Simulation summary

monoclinic Ga<sub>4</sub>In<sub>3</sub>AsSb<sub>6</sub> [Cm, No. 8] / r²SCAN / unit cell dimension a: 7.663 Å / cell parameter along the b axis: 4.424 Å / lattice parameter c: 25.48 Å
tetragonal Pd<sub>4</sub>SrSi<sub>2</sub> [P4<sub>2</sub>/mnm, No. 136], neutral palladium monovacancy, periodic cell with 28 atoms / GGA-PBEsol / density of electronic states g(E) within roughly 0.4 eV on either side of the Fermi level: 0.450 states/eV per atom
trigonal Sn<sub>2</sub>Pb<sub>4</sub>Se<sub>5</sub>Te [P3m1, No. 156], neutral lead monovacancy (site 2 of 4), pure-element reservoirs, 36-atom supercell / HSE (remark: doubtful: it includes the strain energy of another functional's geometry) / E<sub>f</sub>: 1.85 eV
tetragonal PtPd<sub>5</sub>Cr<sub>2</sub> [I4/mmm, No. 139] / DFT-LDA (remark: not the ground state) / magnetocrystalline anisotropy energy density (positive for an easy axis): 2.921 MJ/m³ / local orbital moment on the most magnetic species: 0.038 μB / mixing enthalpy with respect to Pm-3m CrPt<sub>3</sub> and Pm-3m CrPd<sub>3</sub>: -11.17 meV per atom / Poisson's ratio (Voigt–Reuss–Hill average): 0.312 / longitudinal acoustic velocity (polycrystalline average): 5.409 km/s / speed of sound (shear waves, polycrystal): 2.825 km/s
trigonal Bi<sub>2</sub>FeBa<sub>3</sub>O<sub>9</sub> [P-3m1, No. 164], neutral oxygen monovacancy (next to 1 Fe), pure-element reservoirs, 30-atom supercell / HSE (remark: doubtful: it includes the strain energy of another functional's geometry) / E<sub>f</sub>: 1.42 eV
rhombohedral lead hafnate [R-3c, No. 167] / ωB97X / Im(ñ) at 589 nm: 0.000 / Im(ñ) at 193 nm: 0.000
monoclinic VTi<sub>3</sub>C<sub>2</sub>N<sub>2</sub>(010) surface [C2/m, No. 12], 6.0 Å thick film / r²SCAN (remark: doubtful: the average over energy may be far from the value at the Fermi level itself, and can even change the other way) / density of electronic states g(E) within roughly 0.2 eV on either side of the Fermi level: 0.470 states/eV per atom
cubic Laves phase Co<sub>2</sub>Ti, rhodium atom occupying a titanium lattice site, 1 of 8 replaced / SOGGA (remark: doubtful: the average over energy may be far from the value at the Fermi level itself, and can even change the other way) / density of electronic states g(E) within roughly 0.4 eV on either side of the Fermi level: 1.399 states/eV per atom
Hg6SSe2Te3 [P1], P substituting for Te (site 1 of 3), 1 in 9 / optB88-vdW / theoretical energy of the lowest unoccupied state relative to the highest occupied state: 0.000 eV
tetragonal PtIr<sub>8</sub>(100) surface [I4/mmm, No. 139], 4.1 Å thick film / HSE / work function φ: 4.54 eV
tetragonal Fe<sub>2</sub>PrSi<sub>2</sub>(101) surface [I4/mmm, No. 139], 3.6 Å thick film / MS0 / work function φ: 4.66 eV
monoclinic Al<sub>4</sub>CuAg<sub>5</sub> [Pm, No. 6], zinc atom occupying a silver lattice site (site 4 of 5), 1 of 20 replaced / r²SCAN+SOC / density of electronic states g(E) within roughly 0.4 eV on either side of the Fermi level: 0.242 states/eV per atom
InGaSe2 [P3m1] / rev-vdW-DF2 / volume: 27.3 Å³ per atom
Zr6PdSn2 [P31m], Bi substituting for Sn, 1 in 6 / r²SCAN+SOC (remark: doubtful: it includes the strain energy of another functional's geometry) / ΔE<sub>sub</sub>: 0.35 eV
cubic ScNaCs<sub>2</sub>H<sub>6</sub>(110) surface [Fm-3m, No. 225], 6.3 Å thick film / LDA+SOC / VBM depth below vacuum: 4.72 eV
WC-type tantalum mononitride, arsenic atom occupying a nitrogen lattice site, 1 of 18 replaced / HSE (remark: doubtful: it includes the strain energy of another functional's geometry) / ΔE<sub>sub</sub>: 5.20 eV
tetragonal AlRh<sub>2</sub>Sc<sub>3</sub> [P4/mmm, No. 123] / r²SCAN / unit cell dimension a: 3.249 Å / lattice parameter c: 9.933 Å / ρ<sub>calc</sub>: 5.822 g/cm³ / mean distance to the closest neighbouring atom: 2.800 Å / min. internuclear distance: 2.767 Å
trigonal RhNaRb<sub>2</sub>Br<sub>6</sub> [P-3m1, No. 164] / GGA-PBEsol / ΔH<sub>f</sub>: -1.34 eV per atom
hexagonal CrHf<sub>2</sub>B<sub>6</sub> [P6/mmm, No. 191] / SevenNet-0 (machine-learned potential) / volume: 9.2 Å³ per atom
tetragonal Hf<sub>3</sub>Sb [I-4, No. 82] / GGA-PBEsol / ΔH<sub>f</sub>: -0.42 eV per atom
monoclinic CsHF [C2/m, No. 12], neutral fluorine monovacancy, periodic cell with 24 atoms / r²SCAN / net μ<sub>spin</sub> per cell: 1 μB / largest local spin magnetic moment μ<sub>spin</sub>: 0.027 μB
trigonal Mo<sub>2</sub>W<sub>4</sub>Ta<sub>3</sub> [P-3m1, No. 164] / EAM (force field) / volume: 16.4 Å³ per atom
hexagonal Co<sub>12</sub>Mo<sub>2</sub>WTi [P-6m2, No. 187], rhenium atom occupying a molybdenum lattice site, 1 of 6 replaced / DFT-LDA (remark: doubtful: it includes the strain energy of another functional's geometry) / ΔE<sub>sub</sub>: 0.04 eV
trigonal Sn<sub>4</sub>ZrS<sub>6</sub>Se<sub>4</sub> [P3m1, No. 156], phosphorus atom occupying a sulfur lattice site (site 4 of 6), 1 of 18 replaced / r²SCAN+D3(BJ) / unit cell dimension a: 3.738 Å / lattice parameter c: 29.89 Å / average distance from the impurity site to the 3 nearest atoms: 2.585 Å / relative change in volume per atom: -0.236 %